Computed values

a-InGaZnO4 at a low density of 5.24 g/cm³, metal atom (of those within 4 Å) whose 1s level changes most at interstitial H (charge +1) by LAK ΔSCF on r2SCAN geometries (remark: not checked against measurements; a learned potential made the glass; without the cell's charged background, about 0.2 eV higher per unit of positive charge; some sites include a lasting rearrangement of the glass) => avg. ΔBE(In 3d) (6 In sites, vs. mean In BE of the defect-free film) 0.21 eV, minimum In 3d core-level shift (CLS) across 6 In sites, referenced to the mean In binding energy in the defect-free film -0.09 eV, In 3d BE shift vs. the defect-free film's In mean (highest of 6 sites occupied by In) 0.67 eV, avg. ΔBE(Zn 2p) (14 Zn sites, vs. mean Zn BE of the defect-free film) 0.38 eV, minimum Zn 2p core-level shift (CLS) across 14 Zn sites, referenced to the mean Zn binding energy in the defect-free film -0.05 eV, Zn 2p BE shift vs. the defect-free film's Zn mean (highest of 14 sites occupied by Zn) 0.96 eV
amorphous In-Ga-Zn-O (In:Ga:Zn = 10:1:1), In atom (neighbours O at 2.13, 2.16, 2.17, 2.17 and 2.64 Å; H at 1.80 Å; nearest metal In at 3.22 Å; 1.8 Å from the defect) at interstitial H (charge -1; as H on metal; nearest metals In at 1.8 Å, In at 1.8 Å, In at 3.2 Å, In at 3.3 Å and In at 3.5 Å) by LAK ΔSCF on r2SCAN geometries (remark: not checked against measurements; a learned potential made the glass; usually not the lowest form at this charge; includes a lasting rearrangement of the glass; without the cell's charged background, about 0.2 eV higher per unit of positive charge) => E_B(In 3d) − ⟨E_B(In 3d, defect-free film)⟩ -0.01 eV
amorphous-phase In2O3, In atom (neighbours O at 2.14, 2.14, 2.15, 2.20, 2.24 and 2.41 Å; nearest metal In at 3.34 Å), quenched, defect-free, sample ID 4 by r2SCAN ΔSCF (remark: not checked against measurements; a learned potential made the glass) => E_B(In 3d) − ⟨E_B(In 3d, defect-free film)⟩ -0.13 eV
amorphous In-Ga-Zn-O (In:Ga:Zn = 3:1:2), In atom (neighbours O at 2.08, 2.16, 2.16 and 2.29 Å; H at 1.79 Å; nearest metal In at 2.99 Å; 1.79 Å from the defect) at interstitial H (charge -1; as H on metal; nearest metals In at 1.8 Å, In at 2.1 Å, Zn at 2.6 Å, Ga at 3.1 Å and In at 3.2 Å) by LAK ΔSCF on r2SCAN geometries (remark: not checked against measurements; a learned potential made the glass; usually not the lowest form at this charge; without the cell's charged background, about 0.2 eV higher per unit of positive charge) => E_B(In 3d) − ⟨E_B(In 3d, defect-free film)⟩ 0.08 eV